{"formula": "amorphous In-Ga oxide (In:Ga = 2:1)", "case": "O atom (bonded to 3 In; to 3 In and 1 Ga without the defect; 2.51 Å from the defect) at an O vacancy holding two H (charge 0; as two H on metals; the missing O was bonded to 4 In; nearest metals In at 2.1 Å, In at 2.2 Å, In at 2.6 Å, In at 2.6 Å and In at 3.5 Å)", "xc": "DFT-r2SCAN", "remark": "not checked against measurements; a learned potential made the glass; with the core hole its sign may differ", "initial-state ΔBE(O 1s) vs. the O mean in the defect-free film [eV]": 0.17, "ΔE_B(O 1s, initial state) with respect to the same site in the defect-free cell [eV]": 0.36}
{"formula": "a-InGaZnO (In:Ga:Zn = 1:3:6)", "case": "O atom (bonded to 1 In and 3 Zn; 3.06 Å from the defect) at interstitial H (charge -1; as a hydroxyl; nearest metals Zn at 2.5 Å, Zn at 2.6 Å, Zn at 2.7 Å, Ga at 2.8 Å and Ga at 2.8 Å)", "xc": "DFT-r2SCAN", "remark": "not checked against measurements; a learned potential made the glass; metals trap two of the electrons, and in HSE06 such forms are almost never as stable as charge +1; without the cell's charged background, about 0.2 eV higher per unit of positive charge; with the core hole its sign may differ", "initial-state ΔBE(O 1s) vs. the O mean in the defect-free film [eV]": -0.07, "ΔE_B(O 1s, initial state) with respect to the same site in the defect-free cell [eV]": 0.10}
{"formula": "amorphous InGaZnO4 of low density (4.75 g/cm³)", "case": "O atom (neighbours Ga at 1.80 Å (which has 3 O), Ga at 1.86 Å (4 O), Zn at 2.01 Å (4 O); 2.18 Å from the defect) at an O vacancy (charge +2; the missing O was bonded to 1 In, 1 Ga and 1 Zn; nearest metals Zn at 1.9 Å, In at 2.2 Å, Ga at 2.5 Å, Ga at 3.2 Å and Ga at 3.3 Å)", "xc": "DFT-r2SCAN", "remark": "not checked against measurements; a learned potential made the glass; without the cell's charged background, about 0.2 eV higher per unit of positive charge; with the core hole its sign may differ", "initial-state ΔBE(O 1s) vs. the O mean in the defect-free film [eV]": 0.87, "ΔE_B(O 1s, initial state) with respect to the same site in the defect-free cell [eV]": 1.22}
{"formula": "amorphous Ga-Zn oxide (Ga:Zn = 1:1)", "case": "O atom (bonded to 1 Ga and 2 Zn; 3.03 Å from the defect) at an O vacancy (charge +2; the missing O was bonded to 2 Ga and 2 Zn; nearest metals Ga at 2.5 Å, Zn at 2.6 Å, Zn at 3.0 Å, Ga at 3.1 Å and Zn at 3.1 Å)", "xc": "DFT-r2SCAN", "remark": "not checked against measurements; a learned potential made the glass; without the cell's charged background, about 0.2 eV higher per unit of positive charge; with the core hole its sign may differ", "initial-state ΔBE(O 1s) vs. the O mean in the defect-free film [eV]": 0.35, "ΔE_B(O 1s, initial state) with respect to the same site in the defect-free cell [eV]": 0.57}
{"formula": "a-InGaZnO (In:Ga:Zn = 2:2:1)", "case": "O atom (bonded to 3 In and 1 Ga; to 2 In and 1 Ga without the defect; 3.80 Å from the defect) at interstitial H (charge -1; as H on metal; nearest metals In at 1.8 Å, In at 2.1 Å, Ga at 3.3 Å, Zn at 3.4 Å and In at 3.6 Å)", "xc": "DFT-r2SCAN", "remark": "not checked against measurements; a learned potential made the glass; usually not the lowest form at this charge; without the cell's charged background, about 0.2 eV higher per unit of positive charge; with the core hole its sign may differ", "initial-state ΔBE(O 1s) vs. the O mean in the defect-free film [eV]": 0.02, "ΔE_B(O 1s, initial state) with respect to the same site in the defect-free cell [eV]": -0.07}
{"formula": "amorphous Ga-Zn-O with Ga:Zn = 1:5", "case": "O atom (bonded to 1 Ga and 2 Zn; 3.85 Å from the defect) at interstitial H (charge +1; as a hydroxyl; nearest metals Ga at 2.3 Å, Zn at 2.6 Å, Ga at 2.7 Å, Zn at 2.9 Å and Zn at 3.1 Å)", "xc": "DFT-r2SCAN", "remark": "not checked against measurements; a learned potential made the glass; without the cell's charged background, about 0.2 eV higher per unit of positive charge; with the core hole its sign may differ", "initial-state ΔBE(O 1s) vs. the O mean in the defect-free film [eV]": 0.26, "ΔE_B(O 1s, initial state) with respect to the same site in the defect-free cell [eV]": 0.65}
{"formula": "amorphous In-Ga oxide (In:Ga = 1:1)", "case": "O atom (bonded to 2 In and 2 Ga; 3.50 Å from the defect) at an O vacancy holding one H (charge +1; as H on metal; the missing O was bonded to 3 In and 1 Ga; nearest metals Ga at 1.8 Å, In at 2.3 Å, In at 2.4 Å, Ga at 3.2 Å and In at 3.3 Å)", "xc": "DFT-r2SCAN", "remark": "not checked against measurements; a learned potential made the glass; without the cell's charged background, about 0.2 eV higher per unit of positive charge; with the core hole its sign may differ", "initial-state ΔBE(O 1s) vs. the O mean in the defect-free film [eV]": 0.48, "ΔE_B(O 1s, initial state) with respect to the same site in the defect-free cell [eV]": 0.30}
{"formula": "Ga2O3 with an amorphous structure", "case": "O atom (bonded to 3 Ga; 3.45 Å from the defect) at an O vacancy holding two H (charge +2; as one H on metal and a hydroxyl; the missing O was bonded to 3 Ga; nearest metals Ga at 1.8 Å, Ga at 1.9 Å, Ga at 2.2 Å, Ga at 2.8 Å and Ga at 2.9 Å)", "xc": "DFT-r2SCAN", "remark": "not checked against measurements; a learned potential made the glass; without the cell's charged background, about 0.2 eV higher per unit of positive charge; with the core hole its sign may differ", "initial-state ΔBE(O 1s) vs. the O mean in the defect-free film [eV]": 0.28, "ΔE_B(O 1s, initial state) with respect to the same site in the defect-free cell [eV]": 0.20}
{"formula": "amorphous In-Zn-O with In:Zn = 1:5", "case": "O atom (bonded to 1 In and 2 Zn; 3.24 Å from the defect) at an O vacancy holding two H (charge 0; as two H on metals; the missing O was bonded to 3 In; nearest metals In at 2.0 Å, In at 2.3 Å, In at 2.8 Å, Zn at 3.5 Å and Zn at 3.6 Å)", "xc": "DFT-r2SCAN", "remark": "not checked against measurements; a learned potential made the glass; with the core hole its sign may differ", "initial-state ΔBE(O 1s) vs. the O mean in the defect-free film [eV]": -0.51, "ΔE_B(O 1s, initial state) with respect to the same site in the defect-free cell [eV]": -0.01}
{"formula": "amorphous In-Zn-O with In:Zn = 1:3", "case": "O atom (bonded to 1 In and 3 Zn; 3.43 Å from the defect) at an O vacancy (charge 0; the missing O was bonded to 3 In and 1 Zn; nearest metals In at 2.0 Å, In at 2.0 Å, In at 2.7 Å, Zn at 2.7 Å and Zn at 2.9 Å)", "xc": "DFT-r2SCAN", "remark": "not checked against measurements; a learned potential made the glass; it may ionize in a larger cell; with the core hole its sign may differ", "initial-state ΔBE(O 1s) vs. the O mean in the defect-free film [eV]": 0.07, "ΔE_B(O 1s, initial state) with respect to the same site in the defect-free cell [eV]": -0.07}
{"formula": "amorphous In-Ga oxide (In:Ga = 1:5)", "case": "O atom (bonded to 1 In and 2 Ga; 2.95 Å from the defect) at interstitial H (charge -1; as a hydroxyl; nearest metals Ga at 2.5 Å, Ga at 2.5 Å, Ga at 2.7 Å, Ga at 3.0 Å and Ga at 3.1 Å)", "xc": "DFT-r2SCAN", "remark": "not checked against measurements; a learned potential made the glass; metals trap two of the electrons, and in HSE06 such forms are almost never as stable as charge +1; includes a lasting rearrangement of the glass; without the cell's charged background, about 0.2 eV higher per unit of positive charge; with the core hole its sign may differ", "initial-state ΔBE(O 1s) vs. the O mean in the defect-free film [eV]": -0.18, "ΔE_B(O 1s, initial state) with respect to the same site in the defect-free cell [eV]": -0.68}
{"formula": "a-InGaZnO (In:Ga:Zn = 1:3:2)", "case": "O atom (bonded to 1 In and 3 Zn; 3.01 Å from the defect) at an O vacancy holding two H (charge 0; as two H on metals; the missing O was bonded to 2 Ga and 1 Zn; nearest metals Ga at 1.7 Å, Zn at 2.0 Å, Ga at 2.0 Å, Ga at 3.1 Å and In at 3.4 Å)", "xc": "DFT-r2SCAN", "remark": "not checked against measurements; a learned potential made the glass; with the core hole its sign may differ", "initial-state ΔBE(O 1s) vs. the O mean in the defect-free film [eV]": 0.10, "ΔE_B(O 1s, initial state) with respect to the same site in the defect-free cell [eV]": 0.06}
{"formula": "a-InGaZnO (In:Ga:Zn = 10:1:1)", "case": "O atom (bonded to 2 In and 1 Zn; to 3 In and 1 Zn without the defect; 1.49 Å from the defect) at an O vacancy holding two H (charge +2; as one H on metal and a hydroxyl; the missing O was bonded to 3 In and 1 Zn; nearest metals In at 1.9 Å, In at 2.3 Å, Zn at 2.6 Å, In at 2.8 Å and In at 3.4 Å)", "xc": "DFT-r2SCAN", "remark": "not checked against measurements; a learned potential made the glass; without the cell's charged background, about 0.2 eV higher per unit of positive charge; with the core hole its sign may differ", "initial-state ΔBE(O 1s) vs. the O mean in the defect-free film [eV]": -0.09, "ΔE_B(O 1s, initial state) with respect to the same site in the defect-free cell [eV]": -0.26}
{"formula": "a-InGaZnO (In:Ga:Zn = 2:1:2)", "case": "O atom (bonded to 2 In and 1 Zn; 3.94 Å from the defect) at interstitial H (charge -1; as a hydroxyl; nearest metals Zn at 2.3 Å, Zn at 2.4 Å, In at 2.5 Å, In at 2.7 Å and In at 3.3 Å)", "xc": "DFT-r2SCAN", "remark": "not checked against measurements; a learned potential made the glass; metals trap two of the electrons, and in HSE06 such forms are almost never as stable as charge +1; includes a lasting rearrangement of the glass; without the cell's charged background, about 0.2 eV higher per unit of positive charge; with the core hole its sign may differ", "initial-state ΔBE(O 1s) vs. the O mean in the defect-free film [eV]": -0.46, "ΔE_B(O 1s, initial state) with respect to the same site in the defect-free cell [eV]": 0.18}
{"formula": "a-InGaZnO (In:Ga:Zn = 1:2:1)", "case": "O atom (bonded to 1 In, 1 Ga and 1 Zn; 3.70 Å from the defect) at interstitial H (charge -1; as a hydroxyl; nearest metals Ga at 2.5 Å, Ga at 2.6 Å, Ga at 2.6 Å, In at 2.7 Å and Ga at 3.4 Å)", "xc": "DFT-r2SCAN", "remark": "not checked against measurements; a learned potential made the glass; metals trap two of the electrons, and in HSE06 such forms are almost never as stable as charge +1; includes a lasting rearrangement of the glass; without the cell's charged background, about 0.2 eV higher per unit of positive charge; with the core hole its sign may differ", "initial-state ΔBE(O 1s) vs. the O mean in the defect-free film [eV]": -0.52, "ΔE_B(O 1s, initial state) with respect to the same site in the defect-free cell [eV]": 0.12}
{"formula": "In2O3 with an amorphous structure", "case": "O atom (bonded to 4 In; 3.79 Å from the defect) (the higher in shift of 2 such) at an O vacancy holding two H (charge 0; as two H on metals; the missing O was bonded to 4 In; nearest metals In at 2.0 Å, In at 2.2 Å, In at 2.3 Å, In at 2.6 Å and In at 3.7 Å)", "xc": "DFT-r2SCAN", "remark": "not checked against measurements; a learned potential made the glass; with the core hole its sign may differ", "initial-state ΔBE(O 1s) vs. the O mean in the defect-free film [eV]": 0.32, "ΔE_B(O 1s, initial state) with respect to the same site in the defect-free cell [eV]": -0.20}
{"formula": "amorphous In-Ga-O with In:Ga = 1:2", "case": "O atom (bonded to 3 Ga; 3.94 Å from the defect) at interstitial H (charge -1; as H on metal; nearest metals In at 1.8 Å, Ga at 1.9 Å, Ga at 3.2 Å, In at 3.3 Å and Ga at 3.7 Å)", "xc": "DFT-r2SCAN", "remark": "not checked against measurements; a learned potential made the glass; usually not the lowest form at this charge; without the cell's charged background, about 0.2 eV higher per unit of positive charge; with the core hole its sign may differ", "initial-state ΔBE(O 1s) vs. the O mean in the defect-free film [eV]": 0.46, "ΔE_B(O 1s, initial state) with respect to the same site in the defect-free cell [eV]": -0.15}
{"formula": "a-InGaZnO (In:Ga:Zn = 2:1:1)", "case": "O atom (bonded to 1 In and 2 Ga; 2.92 Å from the defect) at an O vacancy (charge 0; the missing O was bonded to 3 In and 1 Zn; nearest metals Zn at 1.8 Å, In at 1.9 Å, In at 2.1 Å, In at 2.2 Å and In at 3.6 Å)", "xc": "DFT-r2SCAN", "remark": "not checked against measurements; a learned potential made the glass; includes a lasting rearrangement of the glass; with the core hole its sign may differ", "initial-state ΔBE(O 1s) vs. the O mean in the defect-free film [eV]": -0.05, "ΔE_B(O 1s, initial state) with respect to the same site in the defect-free cell [eV]": 0.05}
{"formula": "a-InGaZnO (In:Ga:Zn = 4:2:3)", "case": "O atom (bonded to 3 In and 1 Ga; 3.55 Å from the defect) at interstitial H (charge -1; as H on metal; nearest metals In at 1.7 Å, In at 2.1 Å, Zn at 2.9 Å, Ga at 3.0 Å and In at 3.1 Å)", "xc": "DFT-r2SCAN", "remark": "not checked against measurements; a learned potential made the glass; usually not the lowest form at this charge; without the cell's charged background, about 0.2 eV higher per unit of positive charge; with the core hole its sign may differ", "initial-state ΔBE(O 1s) vs. the O mean in the defect-free film [eV]": 0.35, "ΔE_B(O 1s, initial state) with respect to the same site in the defect-free cell [eV]": -0.14}
{"formula": "a-InGaZnO (In:Ga:Zn = 2:1:3)", "case": "O atom (bonded to 2 In and 2 Zn; 2.82 Å from the defect) at an O vacancy holding one H (charge +1; as H on metal; the missing O was bonded to 2 In and 1 Zn; nearest metals Zn at 1.8 Å, In at 2.0 Å, In at 2.3 Å, In at 3.3 Å and Zn at 3.5 Å)", "xc": "DFT-r2SCAN", "remark": "not checked against measurements; a learned potential made the glass; without the cell's charged background, about 0.2 eV higher per unit of positive charge; with the core hole its sign may differ", "initial-state ΔBE(O 1s) vs. the O mean in the defect-free film [eV]": 0.06, "ΔE_B(O 1s, initial state) with respect to the same site in the defect-free cell [eV]": 0.21}
{"formula": "a-InGaZnO (In:Ga:Zn = 3:1:2)", "case": "O atom (bonded to 3 In and 1 Zn; 2.16 Å from the defect) at interstitial H (charge +1; as a hydroxyl; nearest metals Zn at 2.3 Å, Zn at 2.5 Å, Zn at 2.5 Å, In at 2.6 Å and In at 2.7 Å)", "xc": "DFT-r2SCAN", "remark": "not checked against measurements; a learned potential made the glass; without the cell's charged background, about 0.2 eV higher per unit of positive charge; with the core hole its sign may differ", "initial-state ΔBE(O 1s) vs. the O mean in the defect-free film [eV]": -0.27, "ΔE_B(O 1s, initial state) with respect to the same site in the defect-free cell [eV]": -0.09}
{"formula": "amorphous In-Zn oxide (In:Zn = 1:1)", "case": "O atom (bonded to 2 In and 1 Zn; 3.28 Å from the defect) at interstitial H (charge -1; as a hydroxyl; nearest metals Zn at 2.4 Å, Zn at 2.6 Å, Zn at 2.7 Å, Zn at 2.7 Å and Zn at 2.9 Å)", "xc": "DFT-r2SCAN", "remark": "not checked against measurements; a learned potential made the glass; it may ionize in a larger cell; metals trap two of the electrons, and in HSE06 such forms are almost never as stable as charge +1; includes a lasting rearrangement of the glass; without the cell's charged background, about 0.2 eV higher per unit of positive charge; with the core hole its sign may differ", "initial-state ΔBE(O 1s) vs. the O mean in the defect-free film [eV]": -0.35, "ΔE_B(O 1s, initial state) with respect to the same site in the defect-free cell [eV]": 0.05}
{"formula": "a-InGaZnO (In:Ga:Zn = 3:1:1)", "case": "O atom (bonded to 2 In, 1 Ga and 1 Zn; 3.16 Å from the defect) at interstitial H (charge -1; as a hydroxyl; nearest metals Zn at 2.3 Å, Zn at 2.4 Å, Ga at 2.5 Å, Ga at 2.6 Å and In at 2.6 Å)", "xc": "DFT-r2SCAN", "remark": "not checked against measurements; a learned potential made the glass; it may ionize in a larger cell; metals trap two of the electrons, and in HSE06 such forms are almost never as stable as charge +1; without the cell's charged background, about 0.2 eV higher per unit of positive charge; with the core hole its sign may differ", "initial-state ΔBE(O 1s) vs. the O mean in the defect-free film [eV]": 0.29, "ΔE_B(O 1s, initial state) with respect to the same site in the defect-free cell [eV]": 0.02}
{"formula": "a-InGaZnO (In:Ga:Zn = 4:1:1)", "case": "O atom (bonded to 3 In; to 3 In and 1 Zn without the defect; 1.48 Å from the defect) at interstitial H (charge +1; as a hydroxyl; nearest metals Zn at 2.3 Å, In at 2.6 Å, Ga at 2.7 Å, In at 2.7 Å and In at 2.9 Å)", "xc": "DFT-r2SCAN", "remark": "not checked against measurements; a learned potential made the glass; includes a lasting rearrangement of the glass; without the cell's charged background, about 0.2 eV higher per unit of positive charge; with the core hole its sign may differ", "initial-state ΔBE(O 1s) vs. the O mean in the defect-free film [eV]": 0.14, "ΔE_B(O 1s, initial state) with respect to the same site in the defect-free cell [eV]": 0.21}